Computed values

At the r²SCAN level, a Ga atom (bonded to 4 O; 3.42 Å from the defect) at an O vacancy with one H 2.8 Å away (charge -1; as H on metal; the missing O was bonded to 2 Ga and 1 Zn; the metals nearest to the vacant site are Ga at 1.5 Å, Ga at 1.5 Å, Zn at 2.6 Å, Ga at 3.5 Å and Zn at 3.5 Å) in Ga-Zn-O in the amorphous phase (Ga:Zn at. ratio 2:1) (remark: such values missed their lab check; a learned potential made the glass; metals trap two of the electrons) shows a ⁷¹Ga QCC (C_Q) of -21.1 MHz and an asymmetry parameter of the nuclear quadrupole interaction of 0.62. At the LAK on r²SCAN geometries level, a Ga atom (bonded to 4 O; 3.43 Å from the defect) at interstitial H (charge -1; as a hydroxyl; nearest metals Zn at 2.4 Å, Zn at 2.4 Å, Ga at 2.5 Å, Zn at 2.9 Å and Zn at 3.1 Å) in Ga-Zn-O in the amorphous phase (Ga:Zn at. ratio 1:2) (remark: such values missed their lab check; a learned potential made the glass; metals trap two of the electrons, and in HSE06 such forms are almost never as stable as charge +1; includes a lasting rearrangement of the glass) shows a ⁷¹Ga QCC (C_Q) of -11.0 MHz. At the HSE06 on r²SCAN geometries level, a Ga atom (bonded to 4 O; 3.01 Å from the defect) at an O vacancy holding two H (charge +2; as one H on metal and a hydroxyl; the missing O was bonded to 3 Ga; nearest metals Ga at 1.8 Å, Ga at 1.9 Å, Ga at 2.3 Å, Ga at 3.0 Å and Ga at 3.7 Å) in am-Ga2O3 (remark: such values missed their lab check; a learned potential made the glass) shows a ⁷¹Ga QCC (C_Q) of 15.0 MHz. At the HSE06 on r²SCAN geometries level, a Ga atom (bonded to 4 O; 2.83 Å from the defect) at interstitial H (charge -1; as H on metal; nearest metals In at 1.8 Å, In at 2.1 Å, Ga at 2.7 Å, Ga at 2.8 Å and In at 3.2 Å) in amorphous InGaZnO_x (In/Ga/Zn molar ratio 2/3/1) (remark: such values missed their lab check; a learned potential made the glass; the structure isn't a minimum in HSE06; usually not the lowest form at this charge; includes a lasting rearrangement of the glass) shows a ⁷¹Ga QCC (C_Q) of -23.0 MHz. At the HSE06 on r²SCAN geometries level, a Ga atom (with a share of the trapped electrons; neighbours O at 1.92, 1.95 and 1.96 Å; nearest metal Zn at 2.43 Å; 3.13 Å from the defect) at interstitial H (charge -1; as a hydroxyl; nearest metals Ga at 2.3 Å, Ga at 2.4 Å, Ga at 2.6 Å, Zn at 2.7 Å and Ga at 3.1 Å) in Ga-Zn-O in the amorphous phase (Ga:Zn at. ratio 5:1) (remark: such values missed their lab check; a learned potential made the glass; metals trap two of the electrons) shows a ⁷¹Ga QCC (C_Q) of -22.8 MHz and an asymmetry parameter of the nuclear quadrupole interaction of 0.24. According to r²SCAN, a Ga atom (bonded to 4 O; 3.02 Å from the defect) at an O vacancy holding one H (charge -1; as H on metal; the missing O was bonded to 3 Ga; nearest metals Ga at 1.7 Å, Ga at 1.8 Å, Ga at 2.2 Å, In at 3.2 Å and Ga at 3.4 Å) in In-Ga-O in the amorphous phase (In:Ga at. ratio 1:5) (remark: such values missed their lab check; a learned potential made the glass; metals trap two of the electrons, and in HSE06 such forms are almost never as stable as charge +1) has a ⁷¹Ga QCC (C_Q) of 15.0 MHz and an asymmetry parameter of the nuclear quadrupole interaction of 0.47. According to HSE06 on r²SCAN geometries, a Ga atom (bonded to 5 O; 2.91 Å from the defect) at an O vacancy holding two H (charge +2; as one H on metal and a hydroxyl; the missing O was bonded to 2 In and 1 Ga; nearest metals Ga at 1.9 Å, In at 2.3 Å, In at 2.4 Å, In at 3.4 Å and Ga at 3.5 Å) in In-Ga-O in the amorphous phase (In:Ga at. ratio 1:2) (remark: such values missed their lab check; a learned potential made the glass; includes a lasting rearrangement of the glass; the sign means little, as η is near 1) has a ⁷¹Ga QCC (C_Q) of 20.0 MHz. At the LAK on r²SCAN geometries level, a Ga atom (bonded to 4 O; 2.78 Å from the defect) at an O vacancy with one H 2.9 Å away (charge -1; as H on metal; the missing O was bonded to 3 In; the metals nearest to the vacant site are In at 1.9 Å, In at 1.9 Å, In at 2.0 Å, Zn at 2.9 Å and Ga at 3.5 Å) in a-InGaZnO4 (cooling rate 3 K/ps) (remark: such values missed their lab check; a learned potential made the glass; metals trap two of the electrons, and in HSE06 such forms are almost never as stable as charge +1; includes a lasting rearrangement of the glass) shows a ⁷¹Ga QCC (C_Q) of 16.1 MHz. At the LAK on r²SCAN geometries level, a Ga atom (bonded to 5 O; 3.18 Å from the defect) at an O vacancy with one H 3.9 Å away (charge -1; as H on metal; the missing O was bonded to 1 Ga and 3 Zn; the metals nearest to the vacant site are Ga at 1.6 Å, Zn at 1.6 Å, Ga at 2.0 Å, Ga at 3.2 Å and Ga at 3.3 Å) in amorphous InGaZnO_x (In/Ga/Zn molar ratio 1/3/2) (remark: such values missed their lab check; a learned potential made the glass; it may ionize in a larger cell; metals trap two of the electrons, and in HSE06 such forms are almost never as stable as charge +1) shows a ⁷¹Ga QCC (C_Q) of 17.6 MHz. According to r²SCAN, a Ga atom (bonded to 4 O at 1.81 to 1.92 Å) (the highest in coupling of 6 such) in Ga-Zn-O in the amorphous phase (Ga:Zn at. ratio 1:1) (melt-quench model no. 3, without defects) (remark: such values missed their lab check; a learned potential made the glass) has a ⁷¹Ga QCC (C_Q) of 22.0 MHz and an asymmetry parameter of the nuclear quadrupole interaction of 0.50. At the r²SCAN level, a Ga atom (bonded to 4 O at 1.83 to 1.87 Å) in amorphous InGaZnO_x (In/Ga/Zn molar ratio 1/4/1) (melt-quench model no. 4, without defects) (remark: such values missed their lab check; a learned potential made the glass) shows a ⁷¹Ga QCC (C_Q) of -10.3 MHz and an asymmetry parameter of the nuclear quadrupole interaction of 0.44.